Simulation summary

Calculations on Pd5Zn3 (Cmmm) (+1.5% biaxial strain in the (010) plane) with PBEsol yield a DOS within ~0.2 eV of EF of 0.382 states/eV per atom, a strain energy Es of 3.846 meV per atom and an average in-plane stress (tensile positive) of 2.922 GPa.

With Stillinger-Weber (force field), we obtain for ordered Hg₀.₅Zn₀.₅Se (Pm, monoclinic) a volume of 25.3 Å³/atom.

Calculations on C₁₄H₈AuAs₆O₂ (P1̄, triclinic) (at p = 3 GPa) with r2SCAN+D3(BJ) yield a volume of 12.0 Å³/atom.

Calculations on V2Mn3Au (P63/mmc) (on the lattice of Nb2Mn3Au) with r2SCAN yield an incompressibility of 150 GPa.

With PBEsol, we obtain for TaMoW₄ (C2/m, monoclinic) a volume of 15.9 Å³/atom.

Calculations on Ta₈NiC₄S₈ (R3̄m, rhombohedral) with PBEsol yield a volume of 14.7 Å³/atom.

With PBEsol, we obtain for stannite-type CuMn₂InSe₄ (uniaxially strained by -1% along [110]) (remark: doubtful) a hole effective mass (harmonic mean over directions) of 2.530 mₑ.

With BEEF-vdW, we obtain for α-oxygen (O) (starting from the C2/m structure) a calculated E_gap of 1.82 eV.

Calculations on ordered Zn₀.₆Hg₀.₄Se₀.₂Te₀.₈ (R3m, rhombohedral) with r2SCAN (remark: doubtful: the gap is so narrow that the bands may be inverted) yield an electron band mass of 0.04 mₑ.

With AM05, we obtain for AgCo₄Ni₃ (P3m1, trigonal) (under biaxial strain of -2.25% in the (0001) plane) a calculated E_gap of 0.00 eV.

Calculations on BaCo₂Si (P6₃/mmc, hexagonal) with HSE12 yield a calculated E_gap of 0.00 eV.

Calculations on TaZnAl₂ (P4/mmm, tetragonal) with r2SCAN yield a lattice parameter a of 3.972 angstrom, a c lattice constant of 3.862 angstrom, a crystal density of 8.182 g/cm3 and an average nearest-neighbour interatomic distance of 2.770 angstrom.

With mBJ, we obtain for LaCdPS (R3̄m, rhombohedral) a calculated E_gap of 1.41 eV.

Calculations on In₂Al₄Sb₃As₃ (P3m1, trigonal) with HSE06 yield a calculated E_gap of 0.33 eV.

Calculations on SOI2 (P21/m) with HSEsol yield a calculated E_gap of 1.76 eV.

Calculations on Nb6Ni7 (R-3m) with HSE03 yield a DOS within ~0.4 eV of EF of 0.869 states/eV per atom.